First-principles data

At the DFT (r2SCAN) level, Er11In6Ge4 (I4/mmm) shows a germanium 4s occupation number per atom of 1.3, an EF-referenced center of mass of the occupied Ge 4s partial DOS of -8.34 eV, a germanium 4p occupation number per atom of 3.2 and an EF-referenced center of mass of the occupied Ge 4p partial DOS of -2.07 eV. According to DFT (r2SCAN), TaO(AsO4) (P4/n) has a basal-plane hole effective mass of 6.4 mₑ and an effective hole mass along the crystallographic c axis of 2.3 mₑ. According to DFT (r2SCAN), ScIr2Ga2 (P4/mbm) has a R(450 nm) of 48 %, a R(550 nm) of 46 %, a R(633 nm) of 51 % and a R(650 nm) of 53 %. According to r2SCAN+U, MnGeO4 (I41md) has an elastic shear modulus of 141 GPa, a modulus of elasticity of 356 GPa, a Poisson ratio (ν) of 0.26, a mass per unit volume of 5.70 g/cc, a K of 247 GPa and a universal anisotropic index of 1.5. At the DFT (r2SCAN) level, AuIrF6 (P-1) shows an intralayer electron effective mass of 3.1 mₑ, an electron DOS mass mde of 5.6 mₑ, a 300 K effective density of conduction-band states NC of 3.3e+20 cm⁻³, a splitting between the lowest CB and the next like-spin CB of 0.02 eV, an E_CBM(opposite spin) − E_CBM of 1.87 eV and a hole effective mass of 3.0 mₑ. At the r2SCAN shifted to the HSE06 gap level, Tl2CoNp3O12 (C2/m) shows a calculated energy difference ΔE (absorption onset minus band gap) of 0.06 eV, a photon energy hν at the 10 per micron onset of direct absorption of 3.94 eV, a direct optical absorption coefficient α at λ = 589 nm of 0.00 per μm and an ideal solar cell efficiency η (thickness L = 0.5 μm, direct absorption) of 4.3 %. At the DFT (r2SCAN) level, Ca5Pd2Si (I4/mcm) shows an atomic volume of 26.4 A^3/atom. At the DFT (r2SCAN) level, GdReH9 (P63/mmc) shows an average electron effective mass of 2.60 mₑ.